(11̄02)-oriented α-Al₂O₃ with 6.6 HBr/nm² adsorbed on a previously adsorbate-free surface, reaction HBr(g) → HBr(surface, split or whole), 1.22 nm² supercell by r²SCAN+rVV10 (remark: not checked against measurements; a rebuilt layer, which a real surface needn't reach) => integral reaction energy at this coverage, averaged from zero coverage -1.73 eV, interval-averaged reaction energy (coverage from 4.1/nm² to the current coverage) -1.20 eV